With one-shot HSE06 on r2SCAN+rVV10 orbitals and geometries, we obtain for a slab model of the tetragonal Hf₀.₅Zr₀.₅O₂ (110) surface (P42/nmc, free-standing, 8 cation layers) (Miller indices referred to a 3.6 × 3.6 × 5.2 Å cell, alternating Hf and Zr planes, 2 H₂O adsorbed per 26 Å² cell on each surface) (remark: not checked against measurements; it may have no barrier to the lower form; only metastable) an energy relative to the bulk monoclinic (P21/c) phase and free H2O at 0 K of 100.0 meV per cation.